zincblende Al$_{0.75}$Sc$_{0.25}$N with 4.17% of the anion sites occupied by P (stress-free, one quasi-random Al36Sc12P2N46 cell) was studied in r2SCAN+rVV10 (remark: the same calculation in HSE06 missed its lab check), where its calculated bandgap (counting any defect levels) equals 2.64 eV.

the gas-phase oxidative-addition TS for IrH(PF$_{3}$)$_{3}$ + CH$_{3}$OH → IrH$_{2}$(CH$_{3}$O)(PF$_{3}$)$_{3}$ (singlet path) was studied in ωB97X-D3(BJ), where its imaginary frequency magnitude equals 1387 cm-1 and its Hirshfeld charge of the first reactant fragment equals 0.10 e.

Within DFT-r2SCAN, vacancy-compensated Lu-doped Pca2₁ HfO$_{2}$, Lu on 6.25% of cation sites and vacancies on 1.56% of O sites ((111) film at +2% biaxial strain, one quasi-random Hf30Lu2O63 cell, uniform polarization reversal with oxygen crossing the cation planes, through Pbcm) (remark: the same calculation in r2SCAN+rVV10 missed its lab check; real films switch at far lower fields) is found to have an E$_{c}$ (intrinsic, max. path slope, forward) of 20.6 MV/cm and an intrinsic coercive field from the maximum slope of the switching path, backward of 19.6 MV/cm.

thermal ALD of MoSi2 on Si-terminated hexagonal MoSi2(10-11) from MoOCl4, then SiH3N(CH3)2 (doses: 10 Pa for 2 s then 100 Pa for 10 s, with 5 s purges) was studied in a mean-field microkinetic model on r2SCAN+rVV10//rev-vdW-DF2 (worse than guessing on published processes) (remark: this model missed its lab check; some by-products' volatility is assumed; saturation is unsure, as dense layers rebuild the surface; no growth of MoSi2, with solid MoC favoured; that may be false, as this functional puts deposition too far uphill; not yet steady), where its net growth per cycle (GPC) of Mo at 200 °C equals -0.010 atoms/nm² and its net growth per cycle (GPC) of Si at 200 °C equals -0.14 atoms/nm².

Within r2SCAN+rVV10, a 6-atom iridium nucleus on the clean monoclinic WO$_{3}$(001) surface (lowest form found, unreacted with the surface) (remark: this method missed its lab check; an atom lies within the surface) is found to have an energy gain per atom on clustering of isolated adatoms (positive if clustering is favorable) of 1.37 eV and an adatom detachment energy (one atom, final state an isolated adatom) of 1.76 eV.

Within HSE06 (relaxed in HSE06), an O vacancy capturing one H in amorphous Sn-Zn-O (Sn:Zn = 1:1) (mean over sites, Fermi level at the conduction band minimum, against ½O2 and ½H2) (remark: a learned potential made the glass; not checked against measurements) is found to have a formation energy of the defect in the +1 charge state of 3.01 eV.

Within r2SCAN+rVV10//rev-vdW-DF2, detachment of the acac ligand from Al(C$_{2}$H$_{5}$)(acac)* on NiAl(100) (Al-terminated) (acac: acetylacetonate) (remark: this method puts whole depositions too far uphill) is found to have a reaction energy with each species adsorbed separately of 0.27 eV.

Within DFT-PBEsol, Si-doped layered hexagonal Al$_{0.75}$Sc$_{0.25}$N with charge-compensating cation vacancies (Si on 6.25%, vacancies on 2.08% of cation sites), layers held flat (clamped to the wurtzite phase's (0001) plane at -3% biaxial strain, one quasi-random Al32Sc12Si3N48 cell) (remark: not checked against measurements) is found to have a lattice constant a of 3.122 Å and a c of 4.668 Å.

Within DFT-r2SCAN, Zn$_{i}$ in Pd$_{2}$Si (palladium silicide) [P$\bar{6}$2m, no. 189] is found to have a QTAIM atomic charge q(Zn) of 0.40 e, a magnetic moment on the Zn atom of 0 μ_B, a V$_{rel}$ of 15.7 Å3, a d$_{min}$(Zn-Pd) of 2.46 Å and a d$_{min}$(Zn-Si) of 2.61 Å.

Within DFT-r2SCAN, a Ga atom (bonded to 4 O; to 5 O without the defect; 3.71 Å from the defect) at an O vacancy holding two H (charge 0; as two H on metals; the missing O was bonded to 3 In and 1 Ga; nearest metals Ga at 1.9 Å, In at 2.3 Å, In at 2.4 Å, In at 2.8 Å and Zn at 3.3 Å) in underdense amorphous InGaZnO$_{4}$ of density 5.53 g/cm³ (remark: such values missed their lab check; a learned potential made the glass; includes a lasting rearrangement of the glass) is found to have a ⁷¹Ga quadrupolar coupling constant C_Q of 14.5 MHz and a η (EFG) of 0.64.

P substituting for As at the Ga core of the full 60° dislocation in GaAs (gallium arsenide) [F$\bar{4}$3m, no. 216] (Burgers vector 1/2⟨110⟩, line along ⟨110⟩, glide plane (111), core structure: glide set, with a 5/7 ring and a single period, one defect per 16.0 Å of line) was studied in HSE06 on r2SCAN geometries (remark: not checked against measurements), where its most stable charge state at the dislocation core with the Fermi level at mid-gap equals 0.00 e and its lowest-formation-energy charge state in the bulk crystal, E$_{F}$ at midgap equals 0.00 e.

Within binary-encounter-Bethe (BEB) theory on G0W0 levels//ωB97X-D3(BJ), gaseous MeN=CH2 (name: N-methylmethanimine) (remark: this method missed its lab check) is found to have a maximum total electron-impact ionization cross section of 7.68 Å².

The Ti$_{Hf}$–H$_{i}$ pair in HfZrO$_{4}$ (hafnium zirconium oxide) [Pc, no. 7] (polar orthorhombic phase, Hf and Zr in alternate (001) planes, charge -3, C1 symmetry, local vibrational mode: the 2nd highest of 3) was studied in PBEsol at r2SCAN's lattice, where its harmonic wavenumber equals 1327 cm-1.

Y/Cl co-substituted polar orthorhombic ZrO$_{2}$, Y at 6.25% of the cation sublattice and Cl at 3.12% of the anion sublattice (stress-free, one quasi-random Zr30Y2O62Cl2 cell, uniform polarization reversal with oxygen crossing the cation planes, through Pbcm) was studied in DFT-PBEsol (remark: not checked against measurements), where its transition-state energy for polarization switching, relative to the initial polar state equals 110.0 meV per formula unit, its reaction energy of polarization switching, E$_{final}$ − E$_{initial}$, without dopant rearrangement equals 1.5 meV per formula unit and its spontaneous polarisation along c, taken as half the switched charge equals 62.1 μC/cm2.

Within rev-vdW-DF2, the reaction NH3* → NH2* + H* on Ir(211) precovered with 1.6 acac per nm² (1.82 nm² cell, acac: acetylacetonate) (remark: not checked against measurements; the layer rearranges into a lower form than its reference; the layer has a lower arrangement that the search missed; the search may have missed a lower arrangement of the layer) is found to have a reaction energy with each species adsorbed separately of -0.44 eV.

O$_{2}$Si [P4$_{1}$2$_{1}$2, no. 92] (α-cristobalite structure, in tension along [110], other stresses relaxed) was studied in DFT-r2SCAN, where its bond distance r_Si–O (bond with the largest elongation, ε$_{tensile}$ = 0%) equals 1.614 Å, its bond distance r_Si–O (bond with the largest elongation, ε$_{tensile}$ = 1%) equals 1.614 Å, its bond distance r_Si–O (bond with the largest elongation, ε$_{tensile}$ = 2.5%) equals 1.613 Å and its bond distance r_Si–O (bond with the largest elongation, ε$_{tensile}$ = 5%) equals 1.613 Å.